With r²SCAN, we obtain for SrCaSe4 (P4/nbm, #125) a lattice constant a of 6.358 Å, a lattice constant c of 7.784 Å, a density of 4.681 g/cm³, a mean distance to the nearest neighbour of 2.652 Å and a mean distance from Se to its nearest neighbour of 2.402 Å.

With HSEsol, we obtain for a neutral In-on-Ga antisite (site 3 of 3) in InGa5P6 (P-4m2) (24-atom cell) a theoretical widest gap near the Fermi level of 2.012 eV and a theoretical gap between filled and empty levels of 2.012 eV.

Calculations on CrPd4 (I4/m) with PBEsol (remark: not the ground state) yield a density of states within about 0.2 eV of the Fermi level of 1.290 states/eV per atom, a spin polarisation near the Fermi level of 57.99 %, a shear modulus (Hill average) of 62.74 GPa, a Young's modulus (Hill average) of 169.3 GPa, an elastic constant C11 of 259.1 GPa and an elastic constant C12 of 141.5 GPa.

Calculations on a two-dimensional crystal of ScSe2 with r2SCAN+D3(BJ) yield an ionization potential of 6.37 eV.